First-principles data

Crystal & Space group & System & Method & N(E) within ~0.4 eV of E$_{F}$ [states/eV per atom] \\
\hline
Sc2NbZn & P4/mmm & neutral Nb-on-Sc antisite, 32-atom cell & r2SCAN & 0.889 \\